First-principles data

Calculations on N on B's site in BN (F-43m) (charge +1, spin 1/2, about C3v symmetry, nucleus: B with 4 N at 1.55 to 1.57 Å, 3.79 Å from the atom with the most spin, mean of 3 alike) with r2SCAN on HSE06 geometries yield a ¹¹B nuclear quadrupole coupling eQV_zz/h of 0.10 MHz and a spin density integrated over the atom's Voronoi cell of 0.005 electrons.